Crystal & Symmetry & System & Method & Result \\
\hline
Cu4P3S4 & P-1 & -1.6% biaxial strain in the (001) plane & MACE-MPA-0 (machine-learned potential) & strain energy per atom 1.825 meV atom⁻¹; average in-plane stress (tensile positive) -0.989 GPa \\
Zr$_{2}$TiPt$_{4}$Si$_{4}$ & Immm & - & r²SCAN & a-axis length 4.026 Å; lattice parameter b 6.774 Å; lattice parameter c 12.94 Å; ρ$_{calc}$ 10.57 g/cm^3; average distance from each atom to its closest neighbor 2.500 Å; shortest Si nearest-neighbour distance 2.356 Å \\